Computed values

Task: estimate the rev-vdW-DF2 result for Pt2In (P63/mmc, No. 194) (at 15 GPa).
Answer: density of states within about 0.2 eV of the Fermi level 0.279 states/eV per atom

Task: estimate the PBEsol result for La6Al2O (Fm-3m).
Answer: volume 27.1 Å³ per atom

Task: estimate the r²SCAN+rVV10 result for Ta2Nb3Hg (Cmmm, No. 65).
Answer: volume 18.1 Å³ per atom

Task: estimate the r²SCAN result for InGeP (P63mc, No. 186) (on the lattice of NaGeP).
Answer: density of states within about 0.2 eV of the Fermi level 0.366 states/eV per atom

Q: What does vdW-DF-cx give for Sn2Si5C (I-4)?
A: The computed smallest direct gap is 0.301 eV.

Task: estimate the HSE03 result for Fe2Mn (C2/m, No. 12) (+1.5% uniaxial strain along [010]).
Answer: density of states within about 0.4 eV of the Fermi level 0.452 states/eV per atom and largest spin moment on one atom 3.405 μB

Q: What does PBEsol give for δ′-Ti2N (I41/amd) (+2.4% uniaxial strain along [001], other dimensions held)?
A: The density of states within about 0.2 eV of the Fermi level is 0.398 states/eV per atom, the energy relative to the unstrained cell is 6.368 meV/atom and the uniaxial stress, positive in tension is 7.083 GPa.

Task: estimate the r²SCAN result for BaSrCu2O8 (P1).
Answer: volume 13.8 Å³ per atom

Q: What does PBEsol give for Nb3Ta2Mo4 (P-3m1, No. 164) (remark: doubtful)?
A: The density of states within about 0.2 eV of the Fermi level is 0.643 states/eV per atom.

Task: estimate the HSE06 result for SrCaFeGeO6 (P4/nmm, No. 129).
Answer: net moment 0.40 μB per atom

Q: What does PBEsol give for Pt3Al (Pm-3m) (-1% biaxial strain in the (111) plane)?
A: The volume is 14.3 Å³ per atom.

Q: What does vdW-DF3-opt1 give for Zr3V2C3N2 (I4/mmm, No. 139) (remark: doubtful: it includes the strain energy of another functional's geometry)?
A: The energy of formation is -1.12 eV per atom.

Task: estimate the PBE0 result for MgScAlTe4 (I-4, No. 82).
Answer: computed band gap 2.87 eV

Task: estimate the evGW0@r²SCAN result for SnC2N2Se2 (P-1, No. 2) (at 1 GPa).
Answer: computed band gap 3.51 eV

Task: estimate the HSE06 result for ordered Hg0.6Cd0.4S (R3m, No. 160).
Answer: volume 25.9 Å³ per atom

Q: What does HSE06 give for KAt (P63/mmc, No. 194)?
A: The computed band gap is 3.91 eV.

Q: What does PBEsol give for B6Sb (R-3m, No. 166) (remark: without LO-TO splitting)?
A: The top optical phonon is 981 cm⁻¹.

Q: What does r²SCAN+D4 give for LiH3O2 (C2/m) (-1.5% biaxial strain in the (001) plane)?
A: The computed smallest direct gap is 5.846 eV.

Task: estimate the r²SCAN result for Ag8Li (P-3m1, No. 164).
Answer: lattice constant a 2.906 Å, lattice constant c 20.99 Å, density 9.412 g/cm³, mean distance to the nearest neighbour 2.852 Å, shortest distance from Ag to its first shell of neighbours 2.772 Å and longest distance from Ag to its first shell of neighbours 2.922 Å

Task: estimate the PET-OMAD-S+D3(BJ) (machine-learned potential) result for Cs2NaLi2Br5 (P1) (+1.5% uniaxial strain along [100]).
Answer: volume 29.8 Å³ per atom

Task: estimate the r²SCAN result for BaCaNH (P63mc, No. 186).
Answer: energy of formation -0.64 eV per atom

Q: What does rev-vdW-DF2 give for Sc2GeCl2 (R-3m, No. 166) (on the lattice of Y2GeCl2)?
A: The computed band gap is 0.34 eV.

Q: What does PET-OMat-S (machine-learned potential) give for FeCo3Ni2 (Amm2, No. 38)?
A: The lowest optical phonon at the zone centre (negative if imaginary) is 120.4 cm⁻¹.

Task: estimate the LDA result for ordered Al0.5Ga1.5O3 (R3, No. 146) (+1% biaxial strain in the (0001) plane).
Answer: hole mass (harmonic mean over directions) 1.514 m_e